DFT results

Mo₄WNb (No. 65) by r²SCAN → V/N 16.0 Å3/atom
La₂Na₂Se₃S (No. 8) by r²SCAN → maximum zone-centre phonon frequency ω_max of the modelled cell 213.4 cm^-1, ΔH_mix relative to NaLaSe₂ (R-3m) and NaLaS₂ (R-3m) 3.242 meV per atom